{"formula": "AgHg2GaSe4", "sg": "I-42m", "xc": "PBEsol", "shear modulus (Hill average) [GPa]": 16.28, "Young's modulus (Hill average) [GPa]": 44.49, "elastic constant C11 [GPa]": 69.32, "elastic constant C12 [GPa]": 49.70, "elastic constant C13 [GPa]": 49.11, "elastic constant C33 [GPa]": 65.84}
{"formula": "HgCd3SSe3", "sg": "Cm", "xc": "Stillinger-Weber (force field)", "shear modulus (Hill average) [GPa]": 29.71, "Young's modulus (Hill average) [GPa]": 75.59, "highest zone-centre vibration of the computed cell [cm⁻¹]": 352.2, "Poisson's ratio (Hill average)": 0.272, "longitudinal speed of sound in a polycrystal [km/s]": 3.916, "transverse speed of sound in a polycrystal [km/s]": 2.191}
{"formula": "CdAs2O6", "sg": "P-31m", "xc": "r²SCAN", "shear modulus (Hill average) [GPa]": 70.52, "Young's modulus (Hill average) [GPa]": 183.5, "elastic constant C11 [GPa]": 352.7, "elastic constant C12 [GPa]": 150.7, "elastic constant C13 [GPa]": 78.50}
{"formula": "CsRbCa2Bi2", "sg": "P4mm", "xc": "MACE-MPA-0 (machine-learned potential)", "shear modulus (Hill average) [GPa]": 8.63, "Young's modulus (Hill average) [GPa]": 21.96, "elastic constant C11 [GPa]": 32.08, "elastic constant C12 [GPa]": 7.40, "elastic constant C13 [GPa]": 11.18, "elastic constant C33 [GPa]": 21.66}
{"formula": "Zn3Pt6CoNi2", "sg": "C2/m", "xc": "MACE-MPA-0 (machine-learned potential)", "shear modulus (Hill average) [GPa]": 75.20, "Young's modulus (Hill average) [GPa]": 200.1, "Poisson's ratio (Hill average)": 0.330, "longitudinal speed of sound in a polycrystal [km/s]": 4.407, "transverse speed of sound in a polycrystal [km/s]": 2.218, "elastic Debye temperature [K]": 307.5}
{"formula": "Cs2AcLaS3O", "sg": "Pm", "xc": "MACE-MPA-0+D3(BJ) (machine-learned potential)", "shear modulus (Hill average) [GPa]": 16.27, "Young's modulus (Hill average) [GPa]": 41.61, "Poisson's ratio (Hill average)": 0.279, "longitudinal speed of sound in a polycrystal [km/s]": 3.243, "transverse speed of sound in a polycrystal [km/s]": 1.795, "elastic Debye temperature [K]": 190.4}
{"formula": "Ta3Co2Cu", "sg": "P-3m1", "xc": "EAM (force field)", "shear modulus (Hill average) [GPa]": 56.98, "Young's modulus (Hill average) [GPa]": 155.4, "elastic constant C11 [GPa]": 273.9, "elastic constant C12 [GPa]": 162.3, "elastic constant C13 [GPa]": 108.5, "elastic constant C33 [GPa]": 414.3}
{"formula": "TaVIr2O8", "sg": "Immm", "xc": "SevenNet-0 (machine-learned potential)", "shear modulus (Hill average) [GPa]": 66.58, "Young's modulus (Hill average) [GPa]": 181.1, "Poisson's ratio (Hill average)": 0.360, "longitudinal speed of sound in a polycrystal [km/s]": 5.774, "transverse speed of sound in a polycrystal [km/s]": 2.702, "elastic Debye temperature [K]": 403.6}
{"formula": "Fe3In", "sg": "Pm-3m", "xc": "MACE-MPA-0 (machine-learned potential)", "shear modulus (Hill average) [GPa]": 66.96, "Young's modulus (Hill average) [GPa]": 174.8, "elastic constant C11 [GPa]": 197.6, "elastic constant C12 [GPa]": 125.1, "elastic constant C44 [GPa]": 100.9, "Poisson's ratio (Hill average)": 0.305}
{"formula": "Ba2NiSeO6", "sg": "Fm-3m", "xc": "HSE06", "remark": "not the ground state", "shear modulus (Hill average) [GPa]": 74.76, "Young's modulus (Hill average) [GPa]": 189.6, "elastic constant C11 [GPa]": 198.8, "elastic constant C12 [GPa]": 104.9, "elastic constant C44 [GPa]": 102.1, "largest spin moment on one atom [μB]": 1.787}
{"formula": "Zr4AsC2S", "sg": "P-6m2", "xc": "MACE-MPA-0 (machine-learned potential)", "shear modulus (Hill average) [GPa]": 93.96, "Young's modulus (Hill average) [GPa]": 235.0, "elastic constant C11 [GPa]": 264.9, "elastic constant C12 [GPa]": 83.27, "elastic constant C13 [GPa]": 111.0, "elastic constant C33 [GPa]": 277.7}
{"formula": "TiVMoCu", "sg": "F-43m", "xc": "MACE-MPA-0 (machine-learned potential)", "shear modulus (Hill average) [GPa]": 50.64, "Young's modulus (Hill average) [GPa]": 137.1, "elastic constant C11 [GPa]": 198.4, "elastic constant C12 [GPa]": 135.4, "elastic constant C44 [GPa]": 69.60, "Poisson's ratio (Hill average)": 0.354}
{"formula": "Ba2ScSnO6", "sg": "Fm-3m", "xc": "PET-OMAD-S (machine-learned potential)", "shear modulus (Hill average) [GPa]": 70.92, "Young's modulus (Hill average) [GPa]": 180.7, "elastic constant C11 [GPa]": 250.4, "elastic constant C12 [GPa]": 74.49, "elastic constant C44 [GPa]": 61.39, "Poisson's ratio (Hill average)": 0.274}
{"formula": "Sc2Ru3Pt", "sg": "R-3m", "xc": "SevenNet-0 (machine-learned potential)", "shear modulus (Hill average) [GPa]": 32.08, "Young's modulus (Hill average) [GPa]": 90.99, "elastic constant C11 [GPa]": 231.1, "elastic constant C12 [GPa]": 164.1, "elastic constant C13 [GPa]": 149.7, "elastic constant C33 [GPa]": 283.3}
{"formula": "In2SnTe5", "sg": "P1", "xc": "PBEsol", "shear modulus (Hill average) [GPa]": 9.11, "Young's modulus (Hill average) [GPa]": 23.19, "Poisson's ratio (Hill average)": 0.273, "longitudinal speed of sound in a polycrystal [km/s]": 2.312, "transverse speed of sound in a polycrystal [km/s]": 1.292}
{"formula": "Cd2HgZnTe4", "sg": "Pm", "xc": "LDA", "shear modulus (Hill average) [GPa]": 16.99, "Young's modulus (Hill average) [GPa]": 45.53, "highest zone-centre vibration of the computed cell [cm⁻¹]": 173.1, "energy of mixing from Cd3ZnTe4 and Hg3ZnTe4 in the Amm2 structure [meV/atom]": 0.682, "Poisson's ratio (Hill average)": 0.340, "longitudinal speed of sound in a polycrystal [km/s]": 3.285}
{"formula": "MgBePN3", "sg": "Cm", "xc": "PET-OMAD-S (machine-learned potential)", "shear modulus (Hill average) [GPa]": 92.87, "Young's modulus (Hill average) [GPa]": 235.8, "highest zone-centre vibration of the computed cell [cm⁻¹]": 1071, "energy of mixing from Mg2PN3 and Be2PN3 in the Cmc21 structure [meV/atom]": 116.9, "Poisson's ratio (Hill average)": 0.270, "longitudinal speed of sound in a polycrystal [km/s]": 9.746}
{"formula": "SrCu4P2", "sg": "R-3m", "xc": "PET-OMat-S (machine-learned potential)", "shear modulus (Hill average) [GPa]": 32.22, "Young's modulus (Hill average) [GPa]": 86.33, "elastic constant C11 [GPa]": 170.7, "elastic constant C12 [GPa]": 74.33, "elastic constant C13 [GPa]": 45.16, "elastic constant C33 [GPa]": 145.4}
{"formula": "Nb5WSn2", "sg": "P-4m2", "xc": "PET-OMAD-S (machine-learned potential)", "shear modulus (Hill average) [GPa]": 61.60, "Young's modulus (Hill average) [GPa]": 164.8, "elastic constant C11 [GPa]": 278.9, "elastic constant C12 [GPa]": 118.4, "elastic constant C13 [GPa]": 108.0, "elastic constant C33 [GPa]": 295.3}
{"formula": "V5MoN6", "sg": "P-62m", "xc": "PET-OMat-S (machine-learned potential)", "shear modulus (Hill average) [GPa]": 242.9, "Young's modulus (Hill average) [GPa]": 592.7, "elastic constant C11 [GPa]": 659.9, "elastic constant C12 [GPa]": 188.5, "elastic constant C13 [GPa]": 158.2, "elastic constant C33 [GPa]": 857.7}
{"formula": "MgLa2GaN", "sg": "P4/mmm", "xc": "SevenNet-l3i5 (machine-learned potential)", "shear modulus (Hill average) [GPa]": 27.60, "Young's modulus (Hill average) [GPa]": 72.99, "elastic constant C11 [GPa]": 119.1, "elastic constant C12 [GPa]": 45.20, "elastic constant C13 [GPa]": 45.16, "elastic constant C33 [GPa]": 107.8}
{"formula": "MnAlSn", "sg": "I4mm", "xc": "BEEF-vdW", "shear modulus (Hill average) [GPa]": 82.70, "Young's modulus (Hill average) [GPa]": 202.1, "elastic constant C11 [GPa]": 215.5, "elastic constant C12 [GPa]": 72.71, "elastic constant C13 [GPa]": 85.64}
{"formula": "ZnAlPSe", "sg": "R3m", "xc": "PET-OMAD-S (machine-learned potential)", "shear modulus (Hill average) [GPa]": 36.84, "Young's modulus (Hill average) [GPa]": 94.57, "elastic constant C11 [GPa]": 129.1, "elastic constant C12 [GPa]": 47.93, "elastic constant C13 [GPa]": 40.28, "elastic constant C33 [GPa]": 139.8}
{"formula": "TiNbGaC", "sg": "P-3m1", "xc": "PET-OMat-S (machine-learned potential)", "shear modulus (Hill average) [GPa]": 100.6, "Young's modulus (Hill average) [GPa]": 248.0, "elastic constant C11 [GPa]": 283.5, "elastic constant C12 [GPa]": 84.40, "elastic constant C13 [GPa]": 98.53, "elastic constant C33 [GPa]": 262.8}